First-principles data

r²SCAN with semicore states gives an O atom (bonded to 1 In and 3 Zn at 1.97 to 2.18 Å) in amorphous In-Zn oxide (In:Zn = 1:3) (defect-free, quenched sample 7) (remark: such values missed their lab check; a learned potential made the glass) a ¹⁷O quadrupole coupling C_Q (eQV_zz/h) of 3.55 MHz. LAK on r²SCAN geometries gives an O atom (bonded to 3 In and 1 Ga at 1.89 to 2.30 Å) in amorphous indium gallium oxide with an atomic In:Ga ratio of 1:1 (sample 5, generated by quenching, no defect introduced) (remark: such values missed their lab check; a learned potential made the glass) a ¹⁷O quadrupole coupling C_Q (eQV_zz/h) of 2.27 MHz. LAK on r²SCAN geometries predicts that an O atom (bonded to 2 Ga and 1 Zn; 2.41 Å from the defect) at an O vacancy holding two H (charge +2; as one H on metal and a hydroxyl; the missing O was bonded to 3 Ga; nearest metals Ga at 1.9 Å, Ga at 2.0 Å, Ga at 2.1 Å, Zn at 3.0 Å and Ga at 3.1 Å) in amorphous Ga-Zn oxide (Ga:Zn = 5:1) (remark: such values missed their lab check; a learned potential made the glass) has a ¹⁷O quadrupole coupling C_Q (eQV_zz/h) of 4.87 MHz. r²SCAN with semicore states gives an O atom (bonded to 4 Zn at 1.95 to 2.02 Å) in amorphous In-Ga-Zn oxide (In:Ga:Zn = 1:1:4) (defect-free, quenched sample 5) (remark: such values missed their lab check; a learned potential made the glass; the sign means little, as η is near 1) a ¹⁷O quadrupole coupling C_Q (eQV_zz/h) of 1.71 MHz. r²SCAN with semicore states gives an O atom (bonded to 1 In and 3 Zn at 1.94 to 2.10 Å) (the higher in coupling of 2 such) in amorphous indium zinc oxide with an atomic In:Zn ratio of 1:2 (sample 4, generated by quenching, no defect introduced) (remark: such values missed their lab check; a learned potential made the glass) a ¹⁷O quadrupole coupling C_Q (eQV_zz/h) of -1.40 MHz. LAK on r²SCAN geometries gives an O atom (bonded to 4 Zn at 1.92 to 2.07 Å) in amorphous gallium zinc oxide with an atomic Ga:Zn ratio of 1:5 (sample 3, generated by quenching, no defect introduced) (remark: such values missed their lab check; a learned potential made the glass) a ¹⁷O quadrupole coupling C_Q (eQV_zz/h) of 3.35 MHz. r²SCAN predicts that an O atom (bonded to 2 In and 2 Zn; 3.95 Å from the defect) at interstitial H (charge +1; as a hydroxyl; nearest metals In at 2.6 Å, In at 2.6 Å, In at 2.6 Å, In at 2.8 Å and Zn at 2.8 Å) in amorphous In-Zn oxide (In:Zn = 5:1) (remark: such values missed their lab check; a learned potential made the glass; includes a lasting rearrangement of the glass; the sign means little, as η is near 1) has a ¹⁷O quadrupole coupling C_Q (eQV_zz/h) of 2.50 MHz and a η_Q of 0.93. HSE06 on r²SCAN geometries gives an O atom (bonded to 2 In and 1 Ga; 2.88 Å from the defect) at an O vacancy with one H 3.5 Å away (charge -1; as H on metal; the missing O was bonded to 3 In and 1 Ga; the metals nearest to the vacant site are In at 1.6 Å, In at 1.8 Å, In at 2.2 Å, Zn at 3.5 Å and Ga at 3.6 Å) in am-InGaZnO4 (remark: such values missed their lab check; a learned potential made the glass; metals trap two of the electrons, and in HSE06 such forms are almost never as stable as charge +1) a ¹⁷O quadrupole coupling C_Q (eQV_zz/h) of 4.34 MHz. r²SCAN gives an O atom (bonded to 2 In and 1 Ga; 1.89 Å from the defect) at interstitial H (charge +1; as a hydroxyl; nearest metals Ga at 2.5 Å, In at 2.5 Å, Ga at 2.7 Å, In at 2.7 Å and Ga at 3.0 Å) in amorphous indium gallium oxide with an atomic In:Ga ratio of 3:1 (remark: such values missed their lab check; a learned potential made the glass; includes a lasting rearrangement of the glass) a ¹⁷O quadrupole coupling C_Q (eQV_zz/h) of 4.41 MHz and a η_Q of 0.59. HSE06 on r²SCAN geometries gives an O atom (bonded to 2 Ga and 1 Zn; 3.51 Å from the defect) at interstitial H (charge +1; as a hydroxyl; nearest metals Ga at 2.4 Å, Ga at 2.6 Å, Zn at 2.6 Å, Ga at 2.6 Å and Zn at 3.2 Å) in amorphous gallium zinc oxide with an atomic Ga:Zn ratio of 2:1 (remark: such values missed their lab check; a learned potential made the glass) a ¹⁷O quadrupole coupling C_Q (eQV_zz/h) of 3.56 MHz. LAK on r²SCAN geometries predicts that an O atom (bonded to 2 Ga and 1 Zn at 1.83 to 1.91 Å) in amorphous gallium zinc oxide with an atomic Ga:Zn ratio of 1:1 (sample 8, generated by quenching, no defect introduced) (remark: such values missed their lab check; a learned potential made the glass) has a ¹⁷O quadrupole coupling C_Q (eQV_zz/h) of 4.01 MHz. r²SCAN predicts that an O atom (bonded to 1 Ga and 3 Zn; 3.35 Å from the defect) at an O vacancy (charge +2; the missing O was bonded to 1 In and 2 Ga; nearest metals Ga at 1.7 Å, In at 2.4 Å, Ga at 2.9 Å, Ga at 3.0 Å and In at 3.4 Å) in amorphous phase of In-Ga-Zn-O with 3:2:1 cation stoichiometry (remark: such values missed their lab check; a learned potential made the glass; includes a lasting rearrangement of the glass) has a ¹⁷O quadrupole coupling C_Q (eQV_zz/h) of 3.80 MHz and a η_Q of 0.45. r²SCAN with semicore states gives an O atom (bonded to 3 In at 2.09 to 2.12 Å) in amorphous phase of In-Ga-Zn-O with 10:1:1 cation stoichiometry (sample 6, generated by quenching, no defect introduced) (remark: such values missed their lab check; a learned potential made the glass) a ¹⁷O quadrupole coupling C_Q (eQV_zz/h) of 4.92 MHz. r²SCAN predicts that an O atom (bonded to 2 In and 1 Ga; 3.48 Å from the defect) at an O vacancy (charge 0; the missing O was bonded to 2 Ga and 1 Zn; nearest metals Ga at 1.5 Å, Ga at 1.6 Å, Zn at 2.2 Å, Zn at 3.6 Å and Zn at 3.6 Å) in amorphous phase of In-Ga-Zn-O with 1:4:1 cation stoichiometry (remark: such values missed their lab check; a learned potential made the glass) has a ¹⁷O quadrupole coupling C_Q (eQV_zz/h) of 5.45 MHz and a η_Q of 0.45. r²SCAN predicts that an O atom (bonded to 2 In and 2 Zn; 3.77 Å from the defect) at an O vacancy (charge +2; the missing O was bonded to 1 In and 3 Zn; nearest metals Zn at 2.2 Å, In at 2.2 Å, Zn at 2.3 Å, Zn at 2.3 Å and In at 2.8 Å) in amorphous phase of In-Ga-Zn-O with 5:1:3 cation stoichiometry (remark: such values missed their lab check; a learned potential made the glass; the sign means little, as η is near 1) has a ¹⁷O quadrupole coupling C_Q (eQV_zz/h) of -1.70 MHz and a η_Q of 0.96. r²SCAN with semicore states predicts that an O atom (bonded to 3 Ga at 1.86 to 2.32 Å) in amorphous indium gallium oxide with an atomic In:Ga ratio of 1:5 (sample 5, generated by quenching, no defect introduced) (remark: such values missed their lab check; a learned potential made the glass; the sign means little, as η is near 1) has a ¹⁷O quadrupole coupling C_Q (eQV_zz/h) of 4.99 MHz. HSE06 on r²SCAN geometries gives an O atom (bonded to 3 In; to 4 In without the defect; 2.39 Å from the defect) at an O vacancy (charge +2; the missing O was bonded to 4 In; nearest metals In at 2.1 Å, In at 2.1 Å, In at 2.6 Å, In at 3.0 Å and In at 3.5 Å) in amorphous In2O3 (remark: such values missed their lab check; a learned potential made the glass) a ¹⁷O quadrupole coupling C_Q (eQV_zz/h) of 4.67 MHz. LAK on r²SCAN geometries predicts that an O atom (bonded to 2 In and 2 Zn; to 2 In and 1 Zn without the defect; 2.62 Å from the defect) at an O vacancy holding one H (charge -1; as H on metal; the missing O was bonded to 2 In and 2 Zn; nearest metals Zn at 1.7 Å, In at 1.9 Å, Zn at 2.2 Å, In at 2.4 Å and Zn at 3.3 Å) in amorphous phase of In-Ga-Zn-O with 3:1:1 cation stoichiometry (remark: such values missed their lab check; a learned potential made the glass; it may ionize in a larger cell; metals trap two of the electrons, and in HSE06 such forms are almost never as stable as charge +1) has a ¹⁷O quadrupole coupling C_Q (eQV_zz/h) of 2.91 MHz. r²SCAN with semicore states predicts that an O atom (bonded to 3 Ga at 1.77 to 1.95 Å) in am-Ga2O3 (sample 8, generated by quenching, no defect introduced) (remark: such values missed their lab check; a learned potential made the glass) has a ¹⁷O quadrupole coupling C_Q (eQV_zz/h) of 5.47 MHz. r²SCAN gives an O atom (bonded to 1 In, 2 Ga and 1 Zn; 3.61 Å from the defect) at interstitial H (charge -1; as a hydroxyl; nearest metals In at 2.3 Å, Ga at 2.5 Å, Ga at 2.6 Å, Ga at 2.7 Å and Zn at 3.0 Å) in amorphous phase of In-Ga-Zn-O with 2:3:1 cation stoichiometry (remark: such values missed their lab check; a learned potential made the glass; metals trap two of the electrons, and in HSE06 such forms are almost never as stable as charge +1; includes a lasting rearrangement of the glass) a ¹⁷O quadrupole coupling C_Q (eQV_zz/h) of -2.57 MHz and a η_Q of 0.84. LAK on r²SCAN geometries predicts that an O atom (bonded to 2 In, 1 Ga and 1 Zn; 3.56 Å from the defect) at an O vacancy (charge +2; the missing O was bonded to 4 In; nearest metals In at 2.3 Å, In at 2.4 Å, In at 2.5 Å, In at 2.6 Å and Ga at 3.5 Å) in amorphous phase of In-Ga-Zn-O with 3:1:2 cation stoichiometry (remark: such values missed their lab check; a learned potential made the glass) has a ¹⁷O quadrupole coupling C_Q (eQV_zz/h) of 2.77 MHz. r²SCAN predicts that an O atom (bonded to 2 Ga and 2 Zn; 3.41 Å from the defect) at an O vacancy holding one H (charge +1; as H on metal; the missing O was bonded to 1 In and 3 Zn; nearest metals Zn at 1.9 Å, Zn at 2.3 Å, Zn at 2.5 Å, In at 2.8 Å and Zn at 3.8 Å) in amorphous phase of In-Ga-Zn-O with 2:1:2 cation stoichiometry (remark: such values missed their lab check; a learned potential made the glass) has a ¹⁷O quadrupole coupling C_Q (eQV_zz/h) of 3.76 MHz and a η_Q of 0.74. HSE06 on r²SCAN geometries gives an O atom (bonded to 2 In and 2 Zn; 2.90 Å from the defect) at interstitial H (charge +1; as a hydroxyl; nearest metals In at 2.5 Å, Zn at 2.6 Å, In at 2.6 Å, Zn at 2.7 Å and Zn at 2.8 Å) in amorphous phase of In-Ga-Zn-O with 2:1:3 cation stoichiometry (remark: such values missed their lab check; a learned potential made the glass) a ¹⁷O quadrupole coupling C_Q (eQV_zz/h) of 2.59 MHz. r²SCAN predicts that an O atom (bonded to 1 In and 2 Ga; 3.41 Å from the defect) at interstitial H (charge +1; as a hydroxyl; nearest metals In at 2.6 Å, Ga at 2.6 Å, In at 2.7 Å, In at 2.8 Å and In at 3.5 Å) in amorphous In-Ga oxide (In:Ga = 2:1) (remark: such values missed their lab check; a learned potential made the glass) has a ¹⁷O quadrupole coupling C_Q (eQV_zz/h) of 4.68 MHz and a η_Q of 0.47.